{"compound": "3C-SiC", "system": "silicon-site lithium, neutral, 3 unpaired electrons", "method": "r²SCAN", "on-site force constant of Li along the softest direction [eV/Å²]": 5.0, "intermediate principal on-site spring constant k_mid of lithium [eV/Å²]": 5.2, "maximum principal value of the onsite force-constant tensor Φii of the lithium atom [eV/Å²]": 5.2}
{"compound": "wurtzite AlN", "space_group": "P63mc", "system": "interstitial Li, charge +1", "method": "GGA-PBEsol", "on-site force constant of Li along the softest direction [eV/Å²]": 7.1, "intermediate principal on-site spring constant k_mid of lithium [eV/Å²]": 10.4, "maximum principal value of the onsite force-constant tensor Φii of the lithium atom [eV/Å²]": 10.4}
{"compound": "zinc-blende GaAs", "space_group": "F-43m", "system": "interstitial Li, charge +1", "method": "GGA-PBEsol", "on-site IFC of Li (isotropic) [eV/Å²]": 3.1}
{"compound": "zinc indium gallium oxide (ZnInGaO4)", "space_group": "R3m, no. 160", "system": "zinc-site lithium, ordered model, charge -1", "method": "HSE", "on-site force constant of Li along the softest direction [eV/Å²]": 3.8, "intermediate principal on-site spring constant k_mid of lithium [eV/Å²]": 4.0, "maximum principal value of the onsite force-constant tensor Φii of the lithium atom [eV/Å²]": 4.0}